Crystal, Space group, System, Method, Result
MoSr2BaSe6, I4/mcm, -, r2SCAN, mean atomic volume 29 Å^3/atom
Be4As2S, I-4m2, -, r²SCAN+rVV10, mass per unit volume 3.56 g/cm^3; ΔE vs. competing phases 36 meV/atom; atomization energy per atom 3.99 eV atom⁻¹
RhGa3O6, R3, (0001) surface plane, r2SCAN, surface energy γ 1.2 J m⁻²
BeB2O4, I-4, -, r2SCAN, formation energy -2.6 eV atom⁻¹